Simulation summary

bare Ti(0001), ordered monolayer of the amine C10H6F17N (R-NH2 → RNH2*, R = 1H,1H,2H,2H-perfluorodecyl) by rev-vdW-DF2 (remark: this kind of calculation missed its lab check; r2SCAN+rVV10's magnetism here may be an artefact; at one density or more, without spin, though the layer may be magnetic) => packing density with the lowest energy per molecule (out of 2.25, 2.69 and 3.37) 2.69 molecules/nm²
pristine (111) facet of Ni, ordered monolayer of the phosphonic acid C11H23O3P (R-PO(OH)2 → RPO3H* + ½ H2, R = undec-10-enyl) by optB88-vdW on rev-vdW-DF2 geometries (remark: this kind of calculation missed its lab check) => packing density with the lowest energy per molecule (out of 3.21, 3.85 and 4.81) 4.81 molecules/nm²
clean GaN(10-10), ordered monolayer of the thiol C11H24OS (R-SH → RS* + H*, R = 11-hydroxyundecyl, H* on a surface anion) by rev-vdW-DF2 (remark: this kind of calculation missed its lab check) => packing density with the lowest energy per molecule (out of 2.43, 3.04 and 4.06) 4.06 molecules/nm²
clean (-111) surface of monoclinic HfO2, ordered monolayer of the carboxylic acid C7H5F9O2 (R-COOH → RCOO* + H*, R = 1H,1H,2H,2H-perfluorohexyl, H* on a surface anion) by r²SCAN+rVV10 on rev-vdW-DF2 geometries (remark: this kind of calculation missed its lab check) => packing density with the lowest energy per molecule (out of 2.29 and 3.44) 2.29 molecules/nm²
pristine tetragonal W2N (001), isostructural with β-Mo2N, ordered monolayer of the thiol C4H10S (R-SH → RS* + ½ H2, R = butyl) by BEEF-vdW on rev-vdW-DF2 geometries (remark: this kind of calculation missed its lab check) => packing density with the lowest energy per molecule (out of 3.64 and 5.46) 3.64 molecules/nm²
pristine (111) facet of Ag, ordered monolayer of the phosphonic acid C12H27O3P (R-PO(OH)2 → RPO3* + H2, R = dodecyl) by r²SCAN+rVV10 on rev-vdW-DF2 geometries (remark: this kind of calculation missed its lab check) => packing density with the lowest energy per molecule (out of 3.47, 3.97 and 4.63) 3.47 molecules/nm²
pristine (110) facet of W, ordered monolayer of the thiol C8H18S (R-SH → RS* + ½ H2, R = octyl) by optB88-vdW on rev-vdW-DF2 geometries (remark: this kind of calculation missed its lab check) => packing density with the lowest energy per molecule (out of 3.54, 4.04 and 4.72) 3.54 molecules/nm²
clean RuAl(110), ordered monolayer of the phosphonic acid C6H7O3P (R-PO(OH)2 → RPO3H* + ½ H2, R = phenyl) by BEEF-vdW on rev-vdW-DF2 geometries (remark: this kind of calculation missed its lab check; r2SCAN+rVV10's magnetism here may be an artefact; at one density or more, a ring has leant over, and binds through its carbons) => packing density with the lowest energy per molecule (out of 3.19 and 3.99) 3.99 molecules/nm²
pristine (100) facet of Cu, ordered monolayer of the sulfonic acid C10H5F17O3S (R-SO3H → RSO3* + ½ H2, R = 1H,1H,2H,2H-perfluorodecyl) by optB88-vdW on rev-vdW-DF2 geometries (remark: this kind of calculation missed its lab check) => packing density with the lowest energy per molecule (out of 2.25, 2.63 and 3.16) 2.63 molecules/nm²
pristine (111) facet of Pt, ordered monolayer of the phosphonic acid C8H19O3P (R-PO(OH)2 → RPO3H* + ½ H2, R = octyl) by rev-vdW-DF2 (remark: this kind of calculation missed its lab check; at one density or more, includes a rearrangement of the surface) => packing density with the lowest energy per molecule (out of 3.75, 4.28 and 5) 3.75 molecules/nm²
pristine (110) facet of Ta, ordered monolayer of the alcohol C8H18O (R-OH → RO* + ½ H2, R = octyl) by BEEF-vdW on rev-vdW-DF2 geometries (remark: this kind of calculation missed its lab check) => packing density with the lowest energy per molecule (out of 3.72, 4.35 and 5.21) 4.35 molecules/nm²
bare α-Al2O3(1-102), ordered monolayer of the carboxylic acid C13H26O2 (R-COOH → RCOO* + H*, R = dodecyl, H* on a surface anion) by rev-vdW-DF2 (remark: this kind of calculation missed its lab check) => packing density with the lowest energy per molecule (out of 2.74 and 4.11) 4.11 molecules/nm²